DFT results

formula; space group; system; theory; result
HfVO4(010); P2_1/c; 7.7 Å film; r²SCAN; "mean nearest-neighbor separation 1.864 Å; slab thickness between the outermost nuclei 7.558 Å; minimum interatomic distance 1.699 Å"
SrZnGa2(110); Cmcm; 8.5 Å film; r²SCAN; "mean nearest-neighbor separation 2.719 Å; slab thickness between the outermost nuclei 7.740 Å; minimum interatomic distance 2.539 Å"
PoSbBr; P3m1; 2D slab, 4 layers; r²SCAN+D3(BJ); "mean nearest-neighbor separation 3.041 Å; height difference Δz between the highest and lowest atoms 23.30 Å; mean interlayer distance 6.580 Å"
LiAuS2(100); C2/m; 13.4 Å film; HSE06; "mean nearest-neighbor separation 2.389 Å; slab thickness between the outermost nuclei 11.82 Å"
Pd3Ag4(010); Immm; 5.9 Å film; r²SCAN; "mean nearest-neighbor separation 2.771 Å; slab thickness between the outermost nuclei 4.029 Å; minimum interatomic distance 2.738 Å"
SrCa2Ga2(100); I4/mmm; 14.5 Å film; r²SCAN; "mean nearest-neighbor separation 2.891 Å; slab thickness between the outermost nuclei 12.80 Å; minimum interatomic distance 2.337 Å"
TaNbMoP3; Cm; (010) surface, 6.5 Å film; r²SCAN; "mean nearest-neighbor separation 2.433 Å; slab thickness between the outermost nuclei 5.162 Å; minimum interatomic distance 2.364 Å"
Sr2MgPt2Sn3(010); Cm; 6.6 Å film; r²SCAN; "mean nearest-neighbor separation 2.780 Å; slab thickness between the outermost nuclei 4.986 Å; minimum interatomic distance 2.608 Å"